Mn₃V₃O₈ (space group #2), (001) facet
functional: RPBE
remark: on (001), next to Mn
Ea(CO₂(g) dissociative adsorption, RPBE): 0.27 eV
DFT-RPBE CO₂ dissociation barrier relative to the adsorbed molecule: 1.21 eV
RPBE transition-state energy for CO₂ dissociation: 0.27 eV
RPBE energy of CO₂ fragments coadsorbed on neighboring sites: -0.18 eV